Computed values

At the Stillinger-Weber (force field) level, Cd7S4Te2Se (Imm2) shows a polycrystalline shear modulus in the Voigt-Reuss-Hill approximation of 31.35 GPa, a VRH Young's modulus of 78.73 GPa, a Γ-point frequency of the computational cell's topmost phonon branch of 367.0 cm⁻¹, a ΔH_mix relative to Cd₇S₄Se₃ (Imm2) and Cd₇S₄Te₃ (Imm2) of 1.118 meV atom⁻¹, a polycrystalline Poisson's ratio ν (Hill average) of 0.256 and a polycrystalline longitudinal sound velocity of 4.219 km/s.
According to Stillinger-Weber (force field), Cd₆SSe₄Te (#156) has a polycrystalline shear modulus in the Voigt-Reuss-Hill approximation of 29.28 GPa, a VRH Young's modulus of 73.90 GPa, an elastic constant C11 of 90.83 GPa, an elastic constant C12 of 32.80 GPa, an elastic constant C13 of 29.95 GPa and an elastic constant C33 of 99.01 GPa.
According to SevenNet-0 (machine-learned potential), Ta₂SbAsO₁₀ (#81) has a polycrystalline shear modulus in the Voigt-Reuss-Hill approximation of 48.34 GPa, a VRH Young's modulus of 115.1 GPa, a Γ-point frequency of the computational cell's topmost phonon branch of 927.8 cm⁻¹, a ΔH_mix relative to TaAsO₅ (P4/n) and TaSbO₅ (P4/n) of 12.16 meV atom⁻¹, a polycrystalline Poisson's ratio ν (Hill average) of 0.190 and a polycrystalline longitudinal sound velocity of 4.461 km/s.
According to SevenNet-l3i5 (machine-learned potential), Ca2CuZn6 (P-3m1) has a polycrystalline shear modulus in the Voigt-Reuss-Hill approximation of 13.72 GPa, a VRH Young's modulus of 38.05 GPa, an elastic constant C11 of 69.46 GPa, an elastic constant C12 of 42.88 GPa, an elastic constant C13 of 51.50 GPa and an elastic constant C33 of 80.97 GPa.
According to PBEsol, PbGeO₄ (#14) has a polycrystalline shear modulus in the Voigt-Reuss-Hill approximation of 79.15 GPa, a VRH Young's modulus of 207.9 GPa, a Γ-point frequency of the computational cell's topmost phonon branch of 685.4 cm⁻¹, a polycrystalline Poisson's ratio ν (Hill average) of 0.313, a polycrystalline longitudinal sound velocity of 5.721 km/s and a v_t (polycrystal) of 2.984 km/s.
At the PBEsol level, ordered MgTe₀.₇₅Se₀.₂₅ (#215) shows a polycrystalline shear modulus in the Voigt-Reuss-Hill approximation of 12.33 GPa, a VRH Young's modulus of 33.46 GPa, a Γ-point frequency of the computational cell's topmost phonon branch of 288.1 cm⁻¹, a ΔH_mix relative to MgTe (F-43m) and MgSe (F-43m) of 12.11 meV atom⁻¹, a polycrystalline Poisson's ratio ν (Hill average) of 0.357 and a polycrystalline longitudinal sound velocity of 3.875 km/s.
At the PET-MAD-S 1.6 (machine-learned potential) level, TiRhCu2 (P4/mmm) shows a polycrystalline shear modulus in the Voigt-Reuss-Hill approximation of 66.77 GPa, a VRH Young's modulus of 176.7 GPa, an elastic constant C11 of 238.8 GPa, an elastic constant C12 of 163.8 GPa, an elastic constant C13 of 124.9 GPa and an elastic constant C33 of 209.9 GPa.
According to SevenNet-0 (machine-learned potential), Hf2MoSi6 (C222) has a polycrystalline shear modulus in the Voigt-Reuss-Hill approximation of 51.58 GPa, a VRH Young's modulus of 140.1 GPa, a polycrystalline Poisson's ratio ν (Hill average) of 0.358, a polycrystalline longitudinal sound velocity of 5.548 km/s, a v_t (polycrystal) of 2.612 km/s and a θ_D from elastic constants of 353.6 K.
At the vdW-DF level, LiYAuIn (F-43m) shows a polycrystalline shear modulus in the Voigt-Reuss-Hill approximation of 33.90 GPa, a VRH Young's modulus of 88.21 GPa, an elastic constant C11 of 99.07 GPa, an elastic constant C12 of 61.28 GPa, an elastic constant C44 of 50.12 GPa and a polycrystalline Poisson's ratio ν (Hill average) of 0.301.
According to MACE-MPA-0 (machine-learned potential), SrCuAlSi2 (I-4m2) has a polycrystalline shear modulus in the Voigt-Reuss-Hill approximation of 43.34 GPa, a VRH Young's modulus of 108.7 GPa, an elastic constant C11 of 134.4 GPa, an elastic constant C12 of 27.65 GPa, an elastic constant C13 of 53.33 GPa and an elastic constant C33 of 125.8 GPa.
At the PET-OMat-S (machine-learned potential) level, Zn₃CuY₃Si₂ (#189) shows a polycrystalline shear modulus in the Voigt-Reuss-Hill approximation of 56.59 GPa, a VRH Young's modulus of 137.7 GPa, an elastic constant C11 of 135.2 GPa, an elastic constant C12 of 36.25 GPa, an elastic constant C13 of 60.10 GPa and an elastic constant C33 of 154.7 GPa.
According to MACE-MPA-0+D3(BJ) (machine-learned potential), BiKSe₂ (#160) has a polycrystalline shear modulus in the Voigt-Reuss-Hill approximation of 17.63 GPa, a VRH Young's modulus of 45.79 GPa, an elastic constant C11 of 60.99 GPa, an elastic constant C12 of 29.62 GPa, an elastic constant C13 of 24.00 GPa and an elastic constant C33 of 64.01 GPa.
According to PET-OMat-S (machine-learned potential), Zr3TiZn2N2 (Pm) has a polycrystalline shear modulus in the Voigt-Reuss-Hill approximation of 71.38 GPa, a VRH Young's modulus of 178.4 GPa, a Γ-point frequency of the computational cell's topmost phonon branch of 542.9 cm⁻¹, a ΔH_mix relative to Ti₂ZnN (R-3m) and Zr₂ZnN (R-3m) of 18.99 meV atom⁻¹, a polycrystalline Poisson's ratio ν (Hill average) of 0.249 and a polycrystalline longitudinal sound velocity of 5.764 km/s.
At the SevenNet-0 (machine-learned potential) level, AuTiSi₂ (#123) (remark: doubtful: it relaxed to a cell whose proportions differ from the given one's by over 8%) shows a polycrystalline shear modulus in the Voigt-Reuss-Hill approximation of 26.64 GPa, a VRH Young's modulus of 74.52 GPa, an elastic constant C11 of 146.0 GPa, an elastic constant C12 of 98.17 GPa, an elastic constant C13 of 115.0 GPa and an elastic constant C33 of 165.4 GPa.
According to PET-MAD-S 1.6 (machine-learned potential), BiLiH₆ (#149) has a polycrystalline shear modulus in the Voigt-Reuss-Hill approximation of 11.90 GPa, a VRH Young's modulus of 29.80 GPa, an elastic constant C11 of 36.42 GPa, an elastic constant C12 of 14.08 GPa, an elastic constant C13 of 8.47 GPa and an elastic constant C33 of 45.85 GPa.
At the PBEsol level, SnZnY₂N₄ (#6) shows a polycrystalline shear modulus in the Voigt-Reuss-Hill approximation of 29.74 GPa, a VRH Young's modulus of 80.89 GPa, a polycrystalline Poisson's ratio ν (Hill average) of 0.360, a polycrystalline longitudinal sound velocity of 4.933 km/s and a v_t (polycrystal) of 2.309 km/s.
According to PET-OMAD-S (machine-learned potential), PdHf₂ (#139) has a polycrystalline shear modulus in the Voigt-Reuss-Hill approximation of 46.34 GPa, a VRH Young's modulus of 124.7 GPa, an elastic constant C11 of 194.2 GPa, an elastic constant C12 of 83.52 GPa, an elastic constant C13 of 124.2 GPa and an elastic constant C33 of 154.4 GPa.
At the rVV10 level, Pb₃ZnO₄ (#25) shows a polycrystalline shear modulus in the Voigt-Reuss-Hill approximation of 11.71 GPa, a VRH Young's modulus of 30.92 GPa and a polycrystalline Poisson's ratio ν (Hill average) of 0.321.
According to PET-OMAD-S (machine-learned potential), Ag2PdSn (P4/mmm) has a polycrystalline shear modulus in the Voigt-Reuss-Hill approximation of 15.82 GPa, a VRH Young's modulus of 45.38 GPa, a Γ-point frequency of the computational cell's topmost phonon branch of 178.0 cm⁻¹ and a polycrystalline Poisson's ratio ν (Hill average) of 0.434.
According to PET-OMAD-S (machine-learned potential), Sr3Ga4 (Immm) has a polycrystalline shear modulus in the Voigt-Reuss-Hill approximation of 20.08 GPa, a VRH Young's modulus of 49.92 GPa, a polycrystalline Poisson's ratio ν (Hill average) of 0.243, a polycrystalline longitudinal sound velocity of 3.586 km/s, a v_t (polycrystal) of 2.090 km/s and a θ_D from elastic constants of 227.4 K.
According to rVV10, Ge₃S₅Se (#146) has a polycrystalline shear modulus in the Voigt-Reuss-Hill approximation of 21.89 GPa, a VRH Young's modulus of 55.60 GPa, an elastic constant C11 of 131.8 GPa, an elastic constant C12 of 39.67 GPa and an elastic constant C13 of 16.49 GPa.
According to Stillinger-Weber (force field), Zn₃CdTe₂S₂ (#38) has a polycrystalline shear modulus in the Voigt-Reuss-Hill approximation of 31.53 GPa, a VRH Young's modulus of 83.22 GPa, a Γ-point frequency of the computational cell's topmost phonon branch of 419.8 cm⁻¹, a ΔH_mix relative to CdZn₃S₄ (Amm2) and CdZn₃Te₄ (Amm2) of 42.60 meV atom⁻¹, a polycrystalline Poisson's ratio ν (Hill average) of 0.320 and a polycrystalline longitudinal sound velocity of 4.800 km/s.
According to PET-OMAD-S (machine-learned potential), Al2NP (Pmn21) has a polycrystalline shear modulus in the Voigt-Reuss-Hill approximation of 54.25 GPa, a VRH Young's modulus of 141.0 GPa, a polycrystalline Poisson's ratio ν (Hill average) of 0.300, a Vickers hardness predicted by an empirical model of 8.192 GPa, a polycrystalline longitudinal sound velocity of 8.200 km/s and a v_t (polycrystal) of 4.386 km/s.
At the Stillinger-Weber (force field) level, CdHgSTe (R3m) shows a polycrystalline shear modulus in the Voigt-Reuss-Hill approximation of 20.51 GPa, a VRH Young's modulus of 54.01 GPa, an elastic constant C11 of 75.02 GPa, an elastic constant C12 of 34.39 GPa, an elastic constant C13 of 34.07 GPa and an elastic constant C33 of 88.02 GPa.